DFT results

Task: estimate the BLYP result for InGa₂Bi₃ (I-4m2, no. 119).
Answer: heat of formation -0.09 eV/atom

Task: estimate the DFT-LDA result for IrPtNi₂Si₂ (P4mm, no. 99).
Answer: heat of formation -0.64 eV/atom

Q: What does r²SCAN give for antiperovskite La₃InN (Pm-3m, no. 221)?
A: The heat of formation is -1.08 eV/atom.

Task: estimate the HSE result for AlInGa₂N₂As₂ (Pm, no. 6).
Answer: heat of formation -0.32 eV/atom

Q: What does GGA-PBEsol give for YTaN₂O (Ima2, no. 46)?
A: The heat of formation is -2.02 eV/atom.

Task: estimate the r²SCAN result for Sc₃RuCu₂ (P4/mmm, no. 123).
Answer: heat of formation -0.44 eV/atom

Task: estimate the r²SCAN result for CsMg₄As₃ (P4/mmm, no. 123).
Answer: heat of formation -0.83 eV/atom

Q: What does HSE give for KC (Immm, no. 71)?
A: The heat of formation is 0.22 eV/atom.

Q: What does optB86b-vdW give for Cs₂Li₂HfSe₄ (C222, no. 21) (remark: doubtful: it includes the strain energy of another functional's geometry)?
A: The heat of formation is -1.38 eV/atom.

Task: estimate the r2SCAN+rVV10 result for Cu₂AlSi (Fm-3m, no. 225).
Answer: heat of formation 0.16 eV/atom

Q: What does GGA-PBEsol give for FeTeSe (Pmn2₁, no. 31) (remark: doubtful: two programs disagree under PBEsol)?
A: The heat of formation is -0.34 eV/atom.

Task: estimate the r²SCAN result for ordered Sc₀.₅In₀.₅N (P-3m1, no. 164).
Answer: heat of formation -1.07 eV/atom